* Na3AuH4 (space group #31): DFT (r2SCAN) electric field gradient Vzz at Au -8.79 ×10²¹ V/m², EFG asymmetry parameter η at the Au site 0.89, magnitude of the Au quadrupole coupling constant 116 MHz, highest-frequency Au NQR line 65.3 MHz
* Sc2CoAu (space group #123), 197Au Mössbauer effect: DFT (r2SCAN) quadrupole splitting ΔEQ of Au -2.27 mm/s, electric field gradient Vzz at Au -21.4 ×10²¹ V/m², EFG asymmetry parameter η at the Au site 0.00
* Sr8Au2In (space group C2/m): DFT (r2SCAN) electric field gradient Vzz at Au -9.87 ×10²¹ V/m², EFG asymmetry parameter η at the Au site 0.19, magnitude of the Au quadrupole coupling constant 131 MHz, highest-frequency Au NQR line 65.7 MHz
* CaAl2Si2-type BaCd2As2 (space group #164), substitutional Mn on the Cd site (MnCd), in the growth environment that most promotes this defect: r²SCAN+rVV10 with HSE06 band edges formation energy (charge +1, Fermi level at VBM) 0.57 eV, formation energy (charge 0, Fermi level at VBM) 0.31 eV
* LaYC (space group #12): r²SCAN+rVV10 theoretical bandgap 0.00 eV
* chromium antimony trisulfide (space group #11): r²SCAN with spin–orbit coupling Cr orbital moment for magnetization along [1 0 0.83] -0.016 Bohr magnetons, Sb orbital moment for magnetization along [1 0 0.83] -0.002 Bohr magnetons, Cr orbital moment for magnetization along [1 0 −0.63] -0.017 Bohr magnetons, Sb orbital moment for magnetization along [1 0 −0.63] -0.004 Bohr magnetons
* SrAu4As2 (space group #136), 197Au Mössbauer effect: DFT (r2SCAN) quadrupole splitting ΔEQ of Au -0.94 mm/s, electric field gradient Vzz at Au -8.58 ×10²¹ V/m², EFG asymmetry parameter η at the Au site 0.45
* K3HgNi2F9 (space group #164): r²SCAN+U electric field gradient Vzz at Hg -7.14 ×10²¹ V/m², EFG asymmetry parameter η at the Hg site 0.00, magnitude of the Hg quadrupole coupling constant 66.8 MHz, highest-frequency Hg NQR line 33.4 MHz, electric field gradient Vzz at Ni 0.033 ×10²¹ V/m²